| Formula | Symmetry | System | Method | Remark | Result |
|---|---|---|---|---|---|
| CaAu2GeSe4 | I222 | - | DFT-HSE06 | - | computed 1L band gap 2.98 eV |
| Mg2CdO3 | P-3m1, No. 164 | (10-11) facet, terminated by half a plane of O over Mg, O and Mg, from the bulk band edges | DFT-HSE06 | - | ionization potential (IP) 6.49 eV |
| V2O3 | Iba2 | (011) surface, ending in O over VO, O and 2 V, from the bulk band edges | r2SCAN+U | - | electron affinity (EA) 3.35 eV |
| ZnMoTeO6 | P21212 | (001) surface, ending in 2 O over Mo, from the bulk band edges | DFT-HSE06 | - | electron affinity (EA) 4.60 eV |
| calcium scandium oxide | Fd-3m, No. 227 | V(Ca) | r2SCAN with HSE06 band edges | - | N_unpaired (q = +4) 0.00; N_unpaired (q = +3) 1; N_unpaired (q = +2) 0.00; N_unpaired (q = -1) 1; N_unpaired (q = -2) 0.00 |
| bismuth indate | Pnma, No. 62 | (1 0 0) facet, terminated by 2 O over BiO | DFT-r2SCAN | - | change in distance of the outermost O atoms from the slab midplane on relaxation -0.18 Å |
| ceria (ceric oxide) | - | V(O), under the most favorable growth conditions for the defect | r2SCAN with HSE06 band edges | further charges may be stable | defect formation energy at mid-gap -1.73 eV |
| LiTlHPO3 | C2 | S on O's site, site 4c at 0.15 0.56 0.59 | r2SCAN+rVV10 with HSE06 band edges | further charges may be stable | (+1/0) defect level above the top of the valence band 1.22 eV; (+1/0) defect level below the bottom of the conduction band 3.92 eV |
| Bi3O2S3 | I4/mmm | Cl on O's site, in the growth that favours it most | r2SCAN+rVV10 with HSE06 band edges | further charges may be stable | defect formation energy at mid-gap 1.83 eV |
| zinc-blende ZnS | F-43m, No. 216 | migration of the nitrogen interstitial, singly negative | DFT-r2SCAN | - | migration energy (E_m) for three-dimensional transport 1.49 eV |
| Mg2Ga | P-62c, No. 190 | V(Mg) (q = 0), 6g site at (0.28, 0, 0), under Mg-rich conditions | DFT-r2SCAN | - | formation energy 0.77 eV |
| cadmium tetraphosphide | P21/c, No. 14 | O(P), Wyckoff site 4e at 0.26, 0.21, 0.75, growth conditions giving the lowest defect formation energy | r2SCAN with HSE06 band edges | - | formation energy in the +1 charge state with the Fermi level at the valence band maximum 1.39 eV; formation energy in the -1 charge state with the Fermi level at the valence band maximum 1.92 eV |
| ordered Cd0.2Zn0.8Se | I-4m2, No. 119 | Cd(Zn), Wyckoff site 4e at 0, 0, 0.39, growth conditions giving the lowest defect formation energy | r2SCAN with HSE06 band edges | - | formation energy in the 0 charge state with the Fermi level at the valence band maximum 0.09 eV |
| Ba2Mg3F10 | C2/m | interstitial Mg, in the growth that favours it most | r2SCAN with HSE06 band edges | further charges may be stable | formation energy in the +2 charge state with the Fermi level at the valence band maximum -11.59 eV; formation energy in the +1 charge state with the Fermi level at the valence band maximum -3.26 eV; formation energy in the 0 charge state with the Fermi level at the valence band maximum 5.43 eV |
| La2Fe2O7 | Fd-3m, No. 227 | (1 1 1) facet, terminated by 3 O over O and La3Fe | DFT-r2SCAN | - | workfunction 5.35 eV |
| LaB3O6 | C2/c | C on O's site, site 8f at 0.1 0.31 0.99 | r2SCAN with HSE06 band edges | - | ZPL position for hole capture by a center of charge -2 4.06 eV; relaxation energy for hole capture in charge state -2 1.09 eV; average phonon energy for hole capture in charge state -2 112 meV; Huang–Rhys factor (lower bound) for hole capture in the -2 charge state 9.7; classical activation barrier to radiationless hole capture at a centre of charge -2 2.01 eV; peak emission energy E_em for hole capture at charge -2 (if radiative) 2.96 eV |
| monoclinic zirconium(IV) oxide | - | P(Zr), under the most favorable growth conditions for the defect | r2SCAN with HSE06 band edges | - | defect formation energy at mid-gap 2.16 eV |
| Tb7FeI12 | R-3, No. 148 | (11-20) facet, terminated by I over I, from the bulk band edges | r2SCAN+rVV10 | 4f levels left out | ionization potential (IP) 4.02 eV |
| uranyl dichloride | Pnma, No. 62 | V(Cl) | DFT-HSE06 | further charges may be stable | (+1/0) defect level above the top of the valence band 2.62 eV; (+1/0) defect level below the bottom of the conduction band 0.81 eV |
| trimagnesium diborate | Pnnm, No. 58 | O(i) | r2SCAN with HSE06 band edges | - | (+1/0) defect level above the top of the valence band 1.15 eV; (+1/0) defect level below the bottom of the conduction band 6.12 eV; (0/−2) defect level above the top of the valence band 3.49 eV; (0/−2) defect level below the bottom of the conduction band 3.78 eV |
| SrCaMgSbAs | Cmc21, No. 36 | C(As) | r2SCAN+rVV10 with HSE06 band edges | - | FWHM at 300 K of the luminescence from electron capture by a centre of charge 0 0.32 eV |
| tin(II) oxide | Pmn21, No. 31 | (1 2 0) facet, terminated by O over Sn | r2SCAN+rVV10 | - | tensile surface stress τ averaged over in-plane directions 0.2 N/m |
| Sr6Ga5N | R-3c, No. 167 | (0001) facet, terminated by half a plane of Ga over 3 Sr | DFT-r2SCAN | - | surface formation energy 0.94 J m-2 |
| wurtzite aluminium nitride | - | migration of the silicon interstitial, net charge 0 | RPA+ on r2SCAN's orbitals | this method missed its lab check | migration energy within the (0 0 1) plane 0.68 eV |
| indium(II) oxide | I4/mmm, No. 139 | - | DFT-r2SCAN | - | ΔH_f -1.55 eV atom⁻¹ |
| SrMgSbF | P4/nmm, No. 129 | Al(Mg) | r2SCAN with HSE06 band edges | - | (+1/0) defect level above the top of the valence band 1.67 eV; (+1/0) defect level below the bottom of the conduction band 0.02 eV |
| Zr5Sn3N | P63/mcm, No. 193 | (10-11) facet, terminated by half a plane of ZrSn over ZrSn and ZrSn and, on the other side, terminated by half a plane of ZrSn over Zr | DFT-r2SCAN | - | γ_avg 1.62 J m-2; azimuthally averaged mean surface stress (tensile > 0) 1.3 N/m |
| CdTe0.886Se0.114 | F-43m, No. 216 | random substitutional alloy | r2SCAN+rVV10 | - | heat of mixing 4.0 meV atom⁻¹; Ω (regular solution model) 0.078 eV per shared site; ρ 5.75 g/cm^3; relative volume of mixing ΔV_mix/V_Vegard -0.2 % |
| zinc ultraphosphate | P-1, No. 2 | (0 1 0) facet, terminated by O over O, 2 O, P, PO, P and O | DFT-r2SCAN | - | change in distance of the outermost O atoms from the slab midplane on relaxation -0.05 Å |
| beta-barium fluorozirconate | - | F(i) | DFT-HSE06 | - | (+1/0) defect level above the top of the valence band 0.94 eV; (+1/0) defect level below the bottom of the conduction band 7.77 eV; (0/−1) defect level above the top of the valence band 2.35 eV; (0/−1) defect level below the bottom of the conduction band 6.37 eV |
| monoclinic hafnium(IV) oxide | - | Sr(Hf)-Ba(Hf) associate | DFT-r2SCAN | the host may rearrange around Ba_Hf–Sr_Hf(0) | metastable (0/−1) defect level above the top of the valence band 1.03 eV |
| Ba6Te2Se3S | C2/m, No. 12 | (1 0 0) facet, terminated by Ba2TeSe over Ba2SeS | r2SCAN+rVV10 | - | position of filled surface states above the valence band edge 0.16 eV; tensile surface stress τ averaged over in-plane directions 0.5 N/m |